First-principles data

r2SCAN meta-GGA predicts that Y<sub>4</sub>Ag<sub>3</sub> (I4/mmm) has an average interband ε₂ between 800 and 2500 nm of 24. r2SCAN meta-GGA predicts that Zr<sub>2</sub>ZnAs (P2<sub>1</sub>/m) has an average interband ε₂ between 800 and 2500 nm of 23. r2SCAN meta-GGA gives V5Mn4Ir (P4/mmm) an average interband ε₂ between 800 and 2500 nm of 34. r2SCAN meta-GGA predicts that Pd<sub>8</sub>Al<sub>2</sub>Sn (C2/m) has an average interband ε₂ between 800 and 2500 nm of 32.